Computed values

| compound | symmetry | case | theory | remark | result |
|---|---|---|---|---|---|
| HfZrO4 | Pc | La on Hf's site next to interstitial H, polar orthorhombic phase, Hf and Zr in alternate (001) planes, charge +1, spin 1/2, about C1 symmetry, nucleus: O with 1 O at 2.07 Å, 1 Hf at 2.09 Å, 1 Zr at 2.11 Å and 1 La at 2.31 Å, with the most spin | r2SCAN on HSE06 geometries | a lower, rearranged state exists; in a test radical the isotropic part was over 25% off the all-electron value | Fermi contact hyperfine coupling a_iso of ¹⁷O -82.4 MHz; ¹⁷O anisotropic HFCC A_aniso (A∥ = A_iso + 2A_aniso) -80.1 MHz |
| monoclinic HfO2 | P21/c | S on O's site next to Zr on Hf's site, charge +1, spin 1/2, on the O site with 3 Hf at a mean 2.08 Å, about C1 symmetry, nucleus: O with 1 Zr at 2.06 Å and 2 Hf at 2.10 to 2.15 Å, 3.0 Å from the atom with the most spin | HSE06 hybrid DFT | this charge is never the stable one | Fermi contact hyperfine coupling a_iso of ¹⁷O -6.12 MHz; ¹⁷O anisotropic HFCC A_aniso (A∥ = A_iso + 2A_aniso) -3.86 MHz; electric quadrupole interaction constant eQV_zz/h of O-17 1.76 MHz; quadrupolar asymmetry parameter ηQ 0.55; spin density integrated over the atom's Voronoi cell 0.026 electrons; s-projected spin magnetization within the atom's PAW sphere 0.001 electrons |
| indium gallium zinc oxide (InGaZnO₄) | P2/m, monoclinic | O-site vacancy (V_O), Ga and Zn ordered in rows, charge +1, spin 1/2, on the O site with 3 In and 1 Zn at a mean 2.12 Å, about Cs symmetry, nucleus: O with 1 Ga at 1.99 Å and 3 In at 2.18 to 2.23 Å, 2.18 Å from the atom with the most spin, mean of 2 alike | r2SCAN on HSE06 geometries | this charge is never the stable one; in a test radical the isotropic part was over 25% off the all-electron value | Fermi contact hyperfine coupling a_iso of ¹⁷O -63.7 MHz; ¹⁷O anisotropic HFCC A_aniso (A∥ = A_iso + 2A_aniso) -8.21 MHz |
| monoclinic ZrO₂ | - | vanadium at the Zr position, charge 0, spin 1/2, about C1 symmetry, nucleus: O with 1 V at 1.87 Å and 2 Zr at 2.09 to 2.18 Å, 1.87 Å from the atom with the most spin | r2SCAN on HSE06 geometries | in a test radical the isotropic part was over 25% off the all-electron value | Fermi contact hyperfine coupling a_iso of ¹⁷O 1.76 MHz; ¹⁷O anisotropic HFCC A_aniso (A∥ = A_iso + 2A_aniso) -6.32 MHz |
| magnesium oxide (MgO) | - | F–F defect pair (F_O–F_O), charge +1, spin 1/2, about D2h symmetry, nucleus: O with 6 Mg at 2.09 to 2.12 Å, 3.64 Å from the atom with the most spin, mean of 8 alike | HSE06 hybrid DFT | this charge is never the stable one | Fermi contact hyperfine coupling a_iso of ¹⁷O -15.0 MHz; ¹⁷O anisotropic HFCC A_aniso (A∥ = A_iso + 2A_aniso) -0.32 MHz; spin density integrated over the atom's Voronoi cell 0.004 electrons; s-projected spin magnetization within the atom's PAW sphere 0.002 electrons; integrated p spin density inside the atomic PAW sphere 0.001 electrons |
| alpha-quartz SiO₂ | - | Hf–O defect pair (Hf_Si–Oᵢ), charge +2, spin 1, about C1 symmetry, nucleus: O with 1 O at 1.22 Å and 1 Si at 1.90 Å, 1.22 Å from the atom with the most spin | r2SCAN on HSE06 geometries | in a test radical the isotropic part was over 25% off the all-electron value | Fermi contact hyperfine coupling a_iso of ¹⁷O -58.1 MHz; ¹⁷O anisotropic HFCC A_aniso (A∥ = A_iso + 2A_aniso) 32.8 MHz |
| HfSiO4 | I41/amd | N on O's site next to P on Si's site, charge -1, spin 1/2, about C1 symmetry, nucleus: O with 1 Si at 1.61 Å and 2 Hf at 2.18 to 2.19 Å, 2.19 Å from the atom with the most spin, the lower in isotropic coupling's size of 2 such | r2SCAN on HSE06 geometries | this charge is never the stable one; in a test radical the isotropic part was over 25% off the all-electron value | Fermi contact hyperfine coupling a_iso of ¹⁷O 2.57 MHz; ¹⁷O anisotropic HFCC A_aniso (A∥ = A_iso + 2A_aniso) -1.04 MHz |
| zircon (ZrSiO₄) | - | Y–vacancy defect pair (Y_Zr–V_O), charge 0, spin 1/2, about Cs symmetry, nucleus: O with 1 Si at 1.61 Å and 2 Zr at 2.23 to 2.25 Å, 1.61 Å from the atom with the most spin | PBEsol on HSE06 geometries | this charge is never the stable one | Fermi contact hyperfine coupling a_iso of ¹⁷O -48.2 MHz; ¹⁷O anisotropic HFCC A_aniso (A∥ = A_iso + 2A_aniso) -13.5 MHz; electric quadrupole interaction constant eQV_zz/h of O-17 3.23 MHz; spin density integrated over the atom's Voronoi cell 0.088 electrons |
| rutile TiO2 | P42/mnm | Al on Ti's site next to F on O's site, charge -1, spin 1/2, about C1 symmetry, nucleus: O with 3 Ti at 1.88 to 2.04 Å, 2.04 Å from the atom with the most spin, mean of 2 alike | DD-PBE0 on HSE06 geometries | - | Fermi contact hyperfine coupling a_iso of ¹⁷O 4.61 MHz; ¹⁷O anisotropic HFCC A_aniso (A∥ = A_iso + 2A_aniso) -2.11 MHz; electric quadrupole interaction constant eQV_zz/h of O-17 1.24 MHz; spin density integrated over the atom's Voronoi cell 0.012 electrons |
| alpha-Al₂O₃ | - | Ru interstitial (Ruᵢ), charge +3, spin 1/2, about C1 symmetry, nucleus: O with 3 Al at 1.86 to 2.08 Å and 1 Ru at 1.93 Å, 1.93 Å from the atom with the most spin | r2SCAN on HSE06 geometries | in a test radical the isotropic part was over 25% off the all-electron value | Fermi contact hyperfine coupling a_iso of ¹⁷O -5.14 MHz; ¹⁷O anisotropic HFCC A_aniso (A∥ = A_iso + 2A_aniso) -7.57 MHz |
| bixbyite Y₂O₃ | - | N–N defect pair (N_O–N_O), charge +1, spin 1/2, about C2 symmetry, nucleus: O with 4 Y at 2.21 to 2.34 Å, 3.07 Å from the atom with the most spin, mean of 2 alike | PBEsol on HSE06 geometries | - | Fermi contact hyperfine coupling a_iso of ¹⁷O 0.39 MHz; ¹⁷O anisotropic HFCC A_aniso (A∥ = A_iso + 2A_aniso) -0.19 MHz; electric quadrupole interaction constant eQV_zz/h of O-17 0.56 MHz; spin density integrated over the atom's Voronoi cell -0.001 electrons |
| β-Ga2O3 | C2/m | Al on Ga's site next to Fe on Ga's site, charge 0, spin 5/2, on the Ga site with 6 O at a mean 2.00 Å and the Ga site with 6 O at a mean 2.00 Å, about C1 symmetry, nucleus: O with 1 Ga at 1.84 Å, 1 Al at 1.89 Å and 1 Fe at 1.96 Å, 1.96 Å from the atom with the most spin | PBEsol on HSE06 geometries | - | Fermi contact hyperfine coupling a_iso of ¹⁷O -12.6 MHz; ¹⁷O anisotropic HFCC A_aniso (A∥ = A_iso + 2A_aniso) -2.18 MHz; electric quadrupole interaction constant eQV_zz/h of O-17 3.45 MHz; spin density integrated over the atom's Voronoi cell 0.182 electrons |
| bixbyite In2O3 | Ia-3 | Te on O's site, charge +1, spin 1/2, about C1 symmetry, nucleus: O with 4 In at 2.17 to 2.26 Å, 3.51 Å from the atom with the most spin | DD-PBE0 on HSE06 geometries | this charge is never the stable one | Fermi contact hyperfine coupling a_iso of ¹⁷O -32.4 MHz; ¹⁷O anisotropic HFCC A_aniso (A∥ = A_iso + 2A_aniso) -5.72 MHz; electric quadrupole interaction constant eQV_zz/h of O-17 2.23 MHz; spin density integrated over the atom's Voronoi cell 0.041 electrons |
| zinc oxide (ZnO) | - | Cu–S defect pair (Cu_Zn–S_O), charge 0, spin 1/2, about Cs symmetry, nucleus: O with 3 Zn at 1.94 Å and 1 Cu at 2.12 Å, 2.12 Å from the atom with the most spin | HSE06 hybrid DFT | rough, as it's sensitive to the k-mesh | Fermi contact hyperfine coupling a_iso of ¹⁷O 2.03 MHz; ¹⁷O anisotropic HFCC A_aniso (A∥ = A_iso + 2A_aniso) -1.27 MHz |
| rutile SnO2 | P42/mnm | Al on Sn's site next to Ta on Sn's site, charge +1, spin 1/2, about Cs symmetry, nucleus: O with 1 Al at 1.93 Å and 2 Sn at 2.10 Å, 2.7 Å from the atom with the most spin, mean of 2 alike | DD-PBE0 on HSE06 geometries | - | Fermi contact hyperfine coupling a_iso of ¹⁷O -6.98 MHz; ¹⁷O anisotropic HFCC A_aniso (A∥ = A_iso + 2A_aniso) -7.92 MHz; electric quadrupole interaction constant eQV_zz/h of O-17 5.96 MHz; spin density integrated over the atom's Voronoi cell 0.044 electrons |
| hexagonal La₂O₃ | - | Hf–vacancy defect pair (Hf_La–V_La), charge +1, spin 1/2, about C1 symmetry, nucleus: O with 4 La at 2.41 to 2.68 Å, 3.61 Å from the atom with the most spin | r2SCAN on HSE06 geometries | a lower, rearranged state exists; in a test radical the isotropic part was over 25% off the all-electron value | Fermi contact hyperfine coupling a_iso of ¹⁷O -4.89 MHz; ¹⁷O anisotropic HFCC A_aniso (A∥ = A_iso + 2A_aniso) -4.52 MHz |
| rutile GeO₂ | P4₂/mnm, tetragonal | Au at the Ge position (Au_Ge), charge -1, spin 1, about D2h symmetry, nucleus: O with 2 Ge at 1.81 Å and 1 Au at 2.07 Å, 2.07 Å from the atom with the most spin, mean of 2 alike | r2SCAN on HSE06 geometries | in a test radical the isotropic part was over 25% off the all-electron value | Fermi contact hyperfine coupling a_iso of ¹⁷O -75.5 MHz; ¹⁷O anisotropic HFCC A_aniso (A∥ = A_iso + 2A_aniso) -9.99 MHz |